First-principles data

crystal	system	functional	remark	length of the newly formed O-Mo bond in the product [Å]	length of the newly formed H-O bond in the product [Å]
clean α-MoO$_{3}$(010) surface	ligand transfer O* + Hhfac → O-H* + hfac*, which hands hfac to a top Mo atom (originally bonded to 6 O), surface area of 1.29 nm² per cell	r2SCAN+rVV10	a surface atom is also pulled from its site; the slab may be too thin	2.03	1.05